DFT results

K2La6Te7 (Fm-3m)
functional: r²SCAN+rVV10
energy of formation: -1.55 eV/atom

InTcO4(TeO3) (P-3)
functional: HSE06+D3
volume: 16.2 Å³/atom